Calculated properties

NiAs-type CoS (space group P63/mmc), (11-20) surface, ending in CoS over CoS
functional: r2SCAN
tensile surface stress averaged over directions: 0.7 N/m

PbFCl-type lanthanum fluoride sulfide, (100) facet, outermost layer a half-occupied layer of LaSF, subsurface LaSF
functional: r2SCAN
tensile surface stress averaged over directions: 0.9 N/m

SrPd₂Bi₂ (space group P2₁/m), (100) facet, outermost layer Bi, subsurface SrPdBi
functional: r2SCAN+rVV10
tensile surface stress averaged over directions: 1.4 N/m

GaTi₈N₄ (space group I4/m), (110) facet, outermost layer a half-occupied layer of Ga, subsurface Ti
functional: r2SCAN
tensile surface stress averaged over directions: 3.2 N/m

YNbO₂(SeO₃)₂ (space group Cmce), (110) facet, outermost layer 3 O, subsurface 3 O and OSe
functional: r2SCAN
tensile surface stress averaged over directions: 0.0 N/m

Ta₅B₆ (space group Cmmm), (010) facet, outermost layer B, subsurface Ta, Ta, B and B
functional: r2SCAN
tensile surface stress averaged over directions: 4.1 N/m

Sc₃AlO (space group Cmcm), (010) facet, outermost layer a half-occupied layer of O, subsurface Sc
functional: r2SCAN
tensile surface stress averaged over directions: 0.2 N/m

Ca₆Cu₂Sn₇ (space group C2/m), (100) facet, outermost layer Ca, subsurface Sn
functional: r2SCAN
tensile surface stress averaged over directions: -0.1 N/m

SnSb₂Te₄ (space group R3̄m), (101̄10) facet, outermost layer Te, subsurface Sb
functional: r2SCAN+rVV10
tensile surface stress averaged over directions: 0.0 N/m

chalcopyrite cadmium germanium arsenide, (110) facet, outermost layer As, subsurface CdGe
functional: r2SCAN+rVV10
tensile surface stress averaged over directions: 0.9 N/m

Sr2LaPt (space group P4/nmm), (001) surface, ending in Sr over Sr and Pt
functional: r2SCAN
tensile surface stress averaged over directions: 0.2 N/m

diindium triselenide (space group Cc), (010) facet, outermost layer InSe₂, subsurface Se
functional: r2SCAN+rVV10
tensile surface stress averaged over directions: -0.2 N/m

Cu₂NiF₅ (space group Cmcm), (010) facet, outermost layer 2 F, subsurface 2 Cu
functional: r2SCAN
tensile surface stress averaged over directions: 0.0 N/m

Heusler Cu₂ZrAl, (110) facet, outermost layer Cu₂ZrAl, subsurface Cu₂ZrAl
functional: r2SCAN
tensile surface stress averaged over directions: 2.4 N/m

CuCdVO₄ (space group Cmcm), (010) facet, outermost layer 2 O, subsurface Cu
functional: r2SCAN
tensile surface stress averaged over directions: 1.7 N/m

Ca4Pt3Au (space group P4/mmm), (101) surface, ending in half a plane of Pt over 2 Ca
functional: r2SCAN
tensile surface stress averaged over directions: 0.9 N/m

Sc₆VO₁₂ (space group R3̄), (145̄0) facet, outermost layer 2 O, subsurface Sc₆VO₈
functional: r2SCAN
tensile surface stress averaged over directions: 1.8 N/m

BaCaAg₂Sb₂ (space group P3̄m1), (101̄2) facet, outermost layer Sb, subsurface Ag
functional: r2SCAN+rVV10
tensile surface stress averaged over directions: 0.5 N/m

nickel trifluoride (space group R3̄), (011̄2) facet, outermost layer F, subsurface 2 F
functional: r2SCAN+U
tensile surface stress averaged over directions: 0.7 N/m

Nb2PdSe2S4 (space group C2/m), (40-1) surface, ending in Se over S, Nb, S and Pd
functional: r2SCAN+rVV10
tensile surface stress averaged over directions: 0.4 N/m

Sr₂Pd₃P₃ (space group Immm), (116) facet, outermost layer 2 P, subsurface Pd
functional: r2SCAN
tensile surface stress averaged over directions: 0.6 N/m

Ba₃Hf₂S₇ (space group I4/mmm), (101) facet, outermost layer a half-occupied layer of Ba, subsurface S
functional: r2SCAN+rVV10
tensile surface stress averaged over directions: 0.6 N/m

CoAl2Si2 (space group C2/m), (100) surface, ending in 2 Al over Si
functional: r2SCAN
tensile surface stress averaged over directions: 2.9 N/m

IrGe2 (space group C2/m), (010) surface, ending in half a plane of IrGe2 over IrGe2
functional: r2SCAN
tensile surface stress averaged over directions: 0.6 N/m